First-principles data

Calculations on AlCu in P$\bar{6}$m2 (+2% axial strain in the [1$\bar{1}$00] direction) with GGA-PBE yield a softest optical mode frequency at q = 0 (negative if unstable) of 168.1 1/cm.